First-principles data

| crystal | space group | system | functional | ⟨dNN⟩ [Å] | average Al-site bond length (5 nearest neighbors) [Å] |
|---|---|---|---|---|---|
| AlZnInO4 | R3m | on the lattice of ScZnInO4 | PBEsol | 2.020 | 1.949 |